First-principles data

a-InGaZnO₄, O atom (bonded to 3 In and 1 Zn; 2.39 Å from the defect) at interstitial H (charge -1; as H on metal; nearest metals Ga at 1.6 Å, In at 2.5 Å, In at 2.8 Å, In at 3.1 Å and Ga at 3.2 Å) by HSE06 on r2SCAN geometries (remark: such values missed their lab check; a learned potential made the glass; usually not the lowest form at this charge) → ¹⁷O quadrupolar coupling constant C_Q -2.89 MHz
amorphous In-Ga-Zn oxide (In:Ga:Zn = 2:1:1), O atom (bonded to 3 In and 1 Ga; 3.78 Å from the defect) at an O vacancy (charge 0; the missing O was bonded to 3 In and 1 Zn; nearest metals Zn at 1.8 Å, In at 1.9 Å, In at 2.1 Å, In at 2.2 Å and In at 3.6 Å) by HSE06 on r2SCAN geometries (remark: such values missed their lab check; a learned potential made the glass; includes a lasting rearrangement of the glass; the sign means little, as η is near 1) → ¹⁷O quadrupolar coupling constant C_Q 2.15 MHz